Calculated properties

| crystal | case | theory | remark | Fermi contact term of the ⁶⁹Ga nucleus [MHz] | principal ⁶⁹Ga hyperfine coupling constant of smallest magnitude [MHz] | ⁶⁹Ga hyperfine principal value (intermediate in magnitude) [MHz] | ⁶⁹Ga hyperfine principal value (largest in magnitude) [MHz] |
|---|---|---|---|---|---|---|---|
| amorphous 1:2:1 indium-gallium-zinc oxide | Ga atom (neighbours O at 1.82, 1.87 and 1.89 Å; H at 1.58 Å; nearest metal Zn at 2.86 Å; 1.58 Å from the defect) at an O vacancy holding one H (charge 0; as H on metal; the missing O was bonded to 2 Ga and 1 Zn; nearest metals Ga at 1.6 Å, Zn at 2.1 Å, Ga at 2.3 Å, Ga at 3.1 Å and Zn at 3.1 Å) | LAK on r2SCAN geometries | not checked against measurements; a learned potential made the glass; the isotropic part lacks core polarization; this form is never the stable one in HSE06 | 59.5 | 53.2 | 53.6 | 71.8 |
| amorphous Ga-Zn oxide (Ga:Zn = 2:1) | Ga atom (neighbours O at 1.85, 1.88, 1.91 and 1.97 Å; nearest metal Ga at 3.08 Å; 3.93 Å from the defect) at an O vacancy (charge +1; the missing O was bonded to 3 Ga; nearest metals Ga at 1.6 Å, Ga at 1.8 Å, Ga at 1.9 Å, Ga at 3.3 Å and Zn at 3.5 Å) | r2SCAN | not checked against measurements; a learned potential made the glass; it may ionize in a larger cell; this method's Ga and In couplings were 30 to 70% too small in two measured radicals; the isotropic part lacks core polarization; this form is never the stable one in HSE06 | 240 | 236 | 237 | 248 |
| amorphous gallium zinc oxide with an atomic Ga:Zn ratio of 5:1 | Ga atom (neighbours O at 1.82, 1.87, 1.92 and 1.98 Å; nearest metal Ga at 2.84 Å; 1.67 Å from the defect) at an O vacancy (charge +1; the missing O was bonded to 3 Ga; nearest metals Ga at 1.7 Å, Ga at 1.7 Å, Ga at 1.9 Å, Ga at 3.2 Å and Zn at 3.3 Å) | r2SCAN | not checked against measurements; a learned potential made the glass; this method's Ga and In couplings were 30 to 70% too small in two measured radicals; the isotropic part lacks core polarization; this form is never the stable one in HSE06 | 602 | 575 | 577 | 654 |
| amorphous Ga-Zn oxide (Ga:Zn = 1:2) | Ga atom (neighbours O at 1.85, 1.93, 1.97 and 1.99 Å; H at 1.95 Å; nearest metal Zn at 2.90 Å; 1.95 Å from the defect) at interstitial H (charge 0; as H on metal; nearest metals Zn at 1.7 Å, Ga at 1.9 Å, Ga at 2.7 Å, Zn at 2.9 Å and Ga at 2.9 Å) | HSE06 on r2SCAN geometries | a learned potential made the glass; the structure isn't a minimum in HSE06; this method's Ga and In couplings were 30 to 70% too small in two measured radicals; the isotropic part lacks core polarization; this form is never the stable one in HSE06 | -144 | -131 | -148 | -152 |
| amorphous In-Ga oxide (In:Ga = 1:5) | Ga atom (neighbours O at 1.88, 1.89, 1.89, 1.93 and 2.06 Å; nearest metal Ga at 2.97 Å; 4.84 Å from the defect) at an O vacancy (charge +1; the missing O was bonded to 3 Ga; nearest metals Ga at 1.8 Å, Ga at 2.2 Å, Ga at 2.4 Å, Ga at 3.4 Å and Ga at 3.5 Å) | HSE06 on r2SCAN geometries | not checked against measurements; a learned potential made the glass; this method's Ga and In couplings were 30 to 70% too small in two measured radicals; the isotropic part lacks core polarization; this form is never the stable one in HSE06 | 16.3 | 14.6 | 15.1 | 19.2 |
| amorphous gallium zinc oxide with an atomic Ga:Zn ratio of 1:1 | Ga atom (neighbours O at 1.81, 1.87 and 1.92 Å; nearest metal Zn at 2.79 Å; 2.84 Å from the defect) with the most spin in its sphere at an O vacancy holding one H (charge 0; as H on metal; the missing O was bonded to 2 Ga and 1 Zn; nearest metals Zn at 1.8 Å, Ga at 1.9 Å, Zn at 2.5 Å, Ga at 2.8 Å and Ga at 3.3 Å) | r2SCAN | not checked against measurements; a learned potential made the glass; this method's Ga and In couplings were 30 to 70% too small in two measured radicals; the isotropic part lacks core polarization; this form is never the stable one in HSE06 | 2621 | 2546 | 2548 | 2768 |
| amorphous InGaZnO4 of low density (5.24 g/cm³) | Ga atom (neighbours O at 1.85, 1.86 and 1.87 Å; nearest metal Ga at 2.95 Å; 1.8 Å from the defect) with the most spin in its sphere at an O vacancy (charge +1; the missing O was bonded to 1 Ga and 3 Zn; nearest metals Ga at 1.8 Å, Zn at 2.5 Å, Zn at 2.5 Å, Zn at 2.7 Å and Zn at 3.7 Å) | r2SCAN | not checked against measurements; a learned potential made the glass; this method's Ga and In couplings were 30 to 70% too small in two measured radicals; the isotropic part lacks core polarization; this form is never the stable one in HSE06 | 2591 | 2514 | 2516 | 2742 |
| amorphous In-Ga-Zn oxide (In:Ga:Zn = 1:3:2) | Ga atom (neighbours O at 1.78, 1.81 and 1.83 Å; nearest metal In at 2.95 Å; 3.72 Å from the defect) at an O vacancy holding one H (charge 0; as H on metal; the missing O was bonded to 1 In, 1 Ga and 1 Zn; nearest metals Zn at 1.9 Å, In at 2.2 Å, Ga at 2.9 Å, Zn at 3.3 Å and Zn at 3.7 Å) | LAK on r2SCAN geometries | not checked against measurements; a learned potential made the glass; the isotropic part lacks core polarization; this form is never the stable one in HSE06 | 527 | 473 | 475 | 632 |
| amorphous In-Ga-Zn oxide (In:Ga:Zn = 2:1:2) | Ga atom (neighbours O at 1.84, 1.87 and 1.88 Å; nearest metal In at 3.03 Å; 1.68 Å from the defect) with the most spin in its sphere at an O vacancy (charge +1; the missing O was bonded to 2 Ga and 1 Zn; nearest metals Ga at 1.7 Å, Zn at 2.0 Å, Ga at 2.3 Å, Zn at 3.0 Å and In at 3.1 Å) | LAK on r2SCAN geometries | not checked against measurements; a learned potential made the glass; it may ionize in a larger cell; the isotropic part lacks core polarization; this form is never the stable one in HSE06 | 2219 | 2150 | 2153 | 2355 |
| Ga2O3 in the amorphous phase | Ga atom (neighbours O at 1.84, 1.90, 1.93 and 2.03 Å; nearest metal Ga at 3.11 Å; 1.94 Å from the defect) at an O vacancy holding one H (charge 0; as H on metal; the missing O was bonded to 3 Ga; nearest metals Ga at 1.8 Å, Ga at 1.8 Å, Ga at 1.9 Å, Ga at 3.1 Å and Ga at 3.7 Å) | HSE06 on r2SCAN geometries | not checked against measurements; a learned potential made the glass; this method's Ga and In couplings were 30 to 70% too small in two measured radicals; the isotropic part lacks core polarization; this form is never the stable one in HSE06 | 50.6 | 47.8 | 48.2 | 55.8 |
| amorphous 1:3:6 indium-gallium-zinc oxide | Ga atom (neighbours O at 1.82, 1.82 and 1.86 Å; nearest metal Ga at 2.63 Å; 2.13 Å from the defect) at an O vacancy (charge +1; the missing O was bonded to 2 Ga and 1 Zn; nearest metals Ga at 1.1 Å, Ga at 2.1 Å, Zn at 2.4 Å, Zn at 3.1 Å and Zn at 3.6 Å) | HSE06 on r2SCAN geometries | not checked against measurements; a learned potential made the glass; this method's Ga and In couplings were 30 to 70% too small in two measured radicals; the isotropic part lacks core polarization; this form is never the stable one in HSE06 | 733 | 666 | 670 | 863 |
| amorphous indium gallium oxide with an atomic In:Ga ratio of 1:1 | Ga atom (neighbours O at 1.81, 1.83 and 1.90 Å; nearest metal Ga at 2.88 Å; 1.77 Å from the defect) with the most spin in its sphere at an O vacancy (charge +1; the missing O was bonded to 1 In and 2 Ga; nearest metals Ga at 1.8 Å, Ga at 1.9 Å, In at 2.3 Å, In at 3.5 Å and Ga at 3.6 Å) | HSE06 on r2SCAN geometries | not checked against measurements; a learned potential made the glass; this method's Ga and In couplings were 30 to 70% too small in two measured radicals; the isotropic part lacks core polarization; this form is never the stable one in HSE06 | 1075 | 1016 | 1021 | 1187 |